Calculations on dissociative ionization of gaseous RuO2Br into RuO2 + Br⁺ + 2 e⁻ by electron impact with B2GP-PLYP-D3(BJ)//ωB97X-D3(BJ) (remark: not checked against measurements) yield a 0 K thermochemical limit for the reaction of 14.66 eV. With rev-vdW-DF2, we obtain for an adlayer of atomic C on Ir(211) (1.09 nm² cell) (remark: the surface itself rearranges; at best metastable in rev-vdW-DF2; lies above a mixture of thinner and denser layers in rev-vdW-DF2; may be far too high, as forms that rebuild the surface were set aside) a mean formation energy per adsorbate at 12.8 per nm², against CH4(g) and H2(g) of 2.04 eV. With transition-state theory on optB88-vdW//r²SCAN+rVV10, we obtain for the reaction [C2H3O2]* + HfCp(NMe2)3 → NMe2* + [C2H3O2]Hf(C5H5)(NMe2)2* (HfCp(NMe2)3 = (cyclopentadienyl)tris(dimethylamido)hafnium) at a full inhibitor layer of acetic acid (bound by AcOH → C2H3O2* + ½ H2; 7.6 per nm²), less one molecule per cell, on bare Ru(0001) (1.57 nm² cell, gas at 10 Pa) (remark: not checked against measurements; from a constrained structure, not a true saddle; the final products' energy is unknown; with estimated vibrations) a log10 of net reaction events per site per second at 150 °C, disregarding competing reactions of -45.0, a log10 of net reaction events per site per second at 250 °C, disregarding competing reactions of -37.7 and a log10 of net reaction events per site per second at 350 °C, disregarding competing reactions of -32.7. Calculations on P63mc 4H-SiC with 2.08% In occupancy of the C sublattice (1.0×10²¹ cm⁻³) (neutral dopant in a periodic supercell, hexagonal site with 4 Si neighbors, undoped r2SCAN lattice parameters, 3m site symmetry, without SOC) with LAK on r²SCAN geometries (remark: not checked against measurements; another form is close in energy, and other methods may prefer it) yield a shift upon doping of the lowest component of the split minority-spin CBM of -0.244 eV, a share of the minority-spin CBM spectral weight carried by the lowest split level of 22 %, an energy of the second-lowest minority-spin CBM-derived level relative to the undoped CBM of 0.074 eV and a 2nd-lowest Ec sublevel spectral weight (minority spin) of 70 %.